First-principles data

MgRuIrAl [#216] by PBEsol => density of states within about 0.2 eV of the Fermi energy 0.841 states/eV per atom, mean carrier speed at the Fermi energy 5.198 10⁵ m/s, VRH shear modulus G 91.92 GPa, VRH Young's modulus 237.4 GPa, second-order elastic constant C11 275.2 GPa, second-order elastic constant C12 147.1 GPa
Y2ScInN4 [#47] by r2SCAN => lattice constant a 3.376 angstrom, lattice parameter b 4.739 angstrom, lattice constant c 6.730 angstrom, volumetric mass density 6.069 g/cm3, ⟨d_NN⟩ 2.351 angstrom, minimum first-shell distance around In 2.370 angstrom
CaRhSn3 [#107] by PBEsol => atomic volume 24.5 Å^3/atom
MgCdV2O7 [#5] by G0W0+BSE => ground-state direct-exciton binding energy 1.650 eV, optical gap (lowest bright exciton) 3.746 eV, n at 589 nm including e–h interaction 2.070